First-principles data

r2SCAN gives the (1 1 0) surface plane of Pb1 Se1 (Fm3̄m) (optimized 1×1 slab, 17.5 Å thick, cut between layers with spacing d = 2.18 Å, Pb + Se termination at both top and bottom) (remark: on a k-mesh that may miss the band edges) a theoretical slab band gap including surface states of 0.89 eV. DD-RSH-CAM predicts that interstitial P in MgZn3Se4 (P-43m) (an ordered alloy) has a d_min(P–Se), q = +1 of 2.29 Å, a d_min(P–Se), q = 0 of 2.18 Å and a d_min(P–Se), q = -1 of 2.26 Å. LAK on r2SCAN geometries predicts that a Zn atom (bonded to 4 O at 1.94 to 2.07 Å) (the lower in coupling of 2 such) in amorphous In-Zn-O with In:Zn = 1:3 (no defects, quench #5) (remark: such values missed their lab check; a learned potential made the glass) has a ⁶⁷Zn quadrupole coupling constant (C_Q) of -15.7 MHz. r2SCAN+rVV10 gives Gd-substituted polar orthorhombic Hf₀.₂₅Zr₀.₇₅O₂ with Gd on 6.25% of cation sites and 1.56% of the O sites vacant to compensate it (unstressed, one Zr₂₃Hf₇Gd₂O₆₃ special quasi-random structure, single-domain, long axis labelled 1, positive 3 along the polarization relative to the fluorite parent phase) (remark: not checked against measurements) an e33 of -1.58 C m⁻², an e31 of -1.39 C m⁻², an e32 of -1.76 C m⁻², an e15 of -0.20 C m⁻² and an e24 of 0.66 C m⁻². rev-vdW-DF2 predicts that a parallel GaS homobilayer undergoing a sliding-induced stacking transition from AbbA BccB to AbbA CaaC (ε_biaxial = -2%, registry given bottom first, anions in caps) (remark: not checked against measurements) has a shear-type domain boundary energy (Frenkel-Kontorova) of 0.681 eV/nm, a Frenkel-Kontorova tensile soliton energy of 1.120 eV/nm and a width of a tensile stacking boundary according to the Frenkel-Kontorova model of 7.54 nm. harmonic transition-state theory on optB88-vdW//rev-vdW-DF2 gives the reaction AlH(N(CH3)3)* → AlH* + N(CH3)3* on Al/Cu-terminated θ-CuAl2(101) (remark: the same calculation in rev-vdW-DF2 missed its lab check on barriers) a log10(k_1/s⁻¹), forward step, T = 200 °C of 6.2, a log10(k_1/s⁻¹), forward step, T = 300 °C of 7.5, a log10(k_1/s⁻¹), forward step, T = 400 °C of 8.4 and a lg(k_rev/s⁻¹) at 300 °C, site-normalised, unit coverages of 8.5. r2SCAN+rVV10 on rev-vdW-DF2 geometries gives an ordered monolayer of the alkyne C20H38 (R-C≡CH → RCC* + ½ H2, R = octadecyl) on clean Al(111) (4.84 molecules/nm², 1 per cell) (remark: not checked against measurements) a φ (uncoated substrate) of 4.21 eV. transition-state theory on HSE06-D3(BJ)//r2SCAN+rVV10 predicts that the reaction SiH3* + H* → SiH2* + H2(g) (elimination from an adsorbed fragment; the group's H leaves with the other site's H) at an atom of a step's edge and a top atom bonded to it (C-SiH3 and Si-H) on 4H-polytype SiC, (0001) surface with bilayer steps, remaining dangling bonds terminated by H (2.62 nm² surface cell) (remark: not checked against measurements) has a lg(k/s⁻¹), path start → TS, at 1100 °C of 2.2, a lg(k/s⁻¹), path start → TS, at 1350 °C of 4.0 and a lg(k/s⁻¹), path start → TS, at 1600 °C of 5.3. a collision-limit estimate on ωB97M(2)//PBE0-D3(BJ) predicts that the gas-phase reaction [IrCl(PF3)2]2 → 2 IrCl(PF3)2 (remark: not checked against measurements) has a log10 of the upper limit to the high-pressure-limit rate constant (s⁻¹) at 200 °C of -8.0, a log10 of the upper limit to the high-pressure-limit rate constant (s⁻¹) at 300 °C of -3.1 and a log10 of the upper limit to the high-pressure-limit rate constant (s⁻¹) at 400 °C of 0.3. HSE06 predicts that a nearest-neighbor V_O–Y_Zr pair in zircon-type ZrSiO₄ (charge 0, spin 1/2, about Cs symmetry, nucleus: O with 1 Si at 1.61 Å and 2 Zr at 2.15 to 2.30 Å, 1.61 Å from the atom with the most spin, mean of 2 alike) (remark: this charge is never the stable one) has a p-orbital spin population in the atom's PAW sphere of 0.044 electrons. LDA predicts that Lu-substituted polar orthorhombic ZrO₂ with Lu on 6.25% of cation sites and 1.56% of the O sites vacant to compensate it (epitaxial constraint: polar phase (001), biaxial strain +2%, orientation of lowest energy for this phase, 1 SQS, Zr₃₀Lu₂O₆₃) (remark: not checked against measurements) has a theoretical band gap (counting any defect levels) of 3.4 eV. HSE06 ΔSCF on r2SCAN+rVV10 geometries predicts that a surface Si atom (bonded to 3 Si, and to Si of the adsorbate; 1.1 Å below the adsorbate-free surface's top heavy atom) beside reacted SiCl4 (split into Cl3Si (on Si) and Cl (on Si)) on clean silicon (111) surface with its 2×2 adatom–rest-atom reconstruction (adsorption density 0.65 nm⁻²) (remark: its lab check passed, but had no case like this; the real surface's full reconstruction is left out; other products may be lower) has a BE(Si 2p3/2) relative to E_vac of the surface prior to adsorption (single-line experimental calibration) of 104.35 eV and a Si 2p3/2 binding energy shift relative to the substrate peak of 0.24 eV. r2SCAN+rVV10 predicts that GaN(0001) (0.75 ML NH₂ and 0.25 ML NH₃ filling the Ga top sites) + 1.0 HCl adsorbed per nm² (1.05 nm² surface cell) (remark: a rebuilt layer, which a real surface needn't reach; the polar slab has an unscreened field) has a vacuum-level shift ΔE_vac from the unmodified surface, with the slab-interior potential as reference of 0.67 eV. r2SCAN on HSE06 geometries predicts that a nearest-neighbor Y_Hf–In_Hf pair in monoclinic HfO₂ (charge -1, spin 1/2, about C1 symmetry, nucleus: O with 2 Hf at 2.14 to 2.18 Å, 1 In at 2.19 Å and 1 Y at 2.32 Å, 2.47 Å from the atom with the most spin) (remark: this charge is never the stable one; the sign means little, as η is near 1) has an electric quadrupole interaction constant eQV_zz/h of O-17 of -1.91 MHz. TASK gives interstitial F atom in the vicinity of the a-Al₂O₃/a-InGaZnO₄ interface (0.2 Å from interface 1 in a-Al₂O₃, bonded to 2 Al for q = +1 and to 3 Al for q = -1) (remark: one site in one model; includes a wider rearrangement of the stack; involves a charge at which the stack's own anions bond to each other; the defect moves or rebonds away from this site; the same calculation in HSE06 missed its lab check) a defect effective U parameter centered on charge state 0 of 0.06 eV. ωB97X-D3(BJ) predicts that the bimolecular gas-phase exchange Al(C₂H₅)(CH₃)Cl + Zn(C₂H₅)₂ → Al(C₂H₅)₂Cl + Zn(C₂H₅)(CH₃) has a ΔS of reaction at 1 bar and 298 K of -6.3 J/(mol K) and a ΔZPE_rxn of 0.0 kJ/mol. RPBE on r2SCAN geometries predicts that the Ag_Al defect in Al2 Pt1 (Fm3̄m) (remark: not checked against measurements) has a heat of solution of silver (references: bulk Ag and bulk Al) of 1.52 eV. BEEF-vdW on rev-vdW-DF2 geometries gives an ordered monolayer of the thiol C7H8S (R-SH → RS* + ½ H2, R = benzyl) on unfunctionalized NiAl(110) (remark: this kind of calculation missed its lab check) a surface coverage giving the lowest energy per molecule, out of 3.46 and 4.33 of 3.46 molecules/nm². r2SCAN predicts that a nearest-neighbor Ta_Hf–N_O pair in Hf1 O4 Zr1 (Pc) (ferroelectric orthorhombic phase with alternating (001) planes of Hf and Zr, q = -2, at the O site neighboring 2 Hf at 2.13–2.25 Å and 2 Zr at 2.13–2.26 Å) (remark: such values missed their lab check, which had only other elements) has an initial-state chemical shift of the zirconium 3d binding energy for one atom 4.2 Å from the centre of the defect, referenced to the perfect lattice of -0.46 eV. ωB97X-D3(BJ) gives the gas-phase exchange reaction of (TMEDA)NiCl₂ with SiH(CH₃)₃ yielding (TMEDA)NiHCl and SiCl(CH₃)₃ (tmeda: tetramethylethylenediamine) (remark: a ground state's spin is unsure) a Ni-H distance (new bond, first product) of 1.56 Å, a Mayer bond index for the Ni-H bond formed in the first product of 0.90 and a Hirshfeld partial charge on the Ni atom of the first product of 0.18 e. r2SCAN gives a Si dangling bond (Si₂O back-bonds) near the interface of SiO₂ with Si₀.₇₅Ge₀.₂₅(001) strained to the Si lattice (0.7 Å into the Si0.75Ge0.25 from interface 2, total charge +1, reaction: Si-H → H in one of that atom's back bonds) (remark: one path at one site in one model; the same calculation in HSE06 missed its lab check) a transition-state energy relative to the neutral passivated site and a hole at the Si₀.₇₅Ge₀.₂₅ valence-band maximum of 2.06 eV. DD-PBE0 on HSE06 geometries predicts that B on Al's site next to Hf on Al's site in wurtzite AlN (P63mc) (charge 0, spin 1/2, about C1 symmetry, nucleus: Al with 4 N at 1.88 to 1.95 Å, 2.87 Å from the atom with the most spin) (remark: the isotropic part lacks core polarization) has an a_iso(²⁷Al) of 4.70 MHz and a ²⁷Al anisotropic hyperfine constant b (A∥ = a + 2b) of 5.48 MHz. HSE06 predicts that the Bi_Ti defect in anatase (TiO₂) (total magnetic moment 0 μB for q = +1 and 1 μB for q = 0) (remark: one charge is never the lowest (negative U); the host also self-traps holes; such values missed their lab check) has a spectral width of the emission at T = 0 K (h⁺ capture, initial q = 0) of 0.60 eV. optB88-vdW on rev-vdW-DF2 geometries gives an ordered monolayer of the thiol C6H6S (R-SH → RS* + ½ H2, R = phenyl) on clean Cu(110) (3.19 molecules/nm², 2 per cell) (remark: this kind of calculation missed its lab check; without the metal adatoms that real thiolates bind; such changes were mostly too negative; noisy by about 0.05 eV; a thicker slab binds a little more weakly; a ring has leant over, and binds through its carbons) a change in work function after coating (Δφ) of -0.57 eV.